* Nb2O5 glass, reaction Nb-O + NH3 → Nb-NH2 + H-O of one molecule with one Nb-O bond, pre-reaction complex at a representative 2 Å Nb–O bond, attacked Nb coordinated by 6 O, leaving O by 2 Nb at 148° to that bond: r2SCAN+rVV10 (remark: a learned potential made the glass; other bonds change too) Bader effective charge of the Nb being attacked 2.88 e, leaving O Bader charge -1.09 e, Bader charge of the molecule-derived N -1.31 e, QTAIM charge of the transferred H atom 0.47 e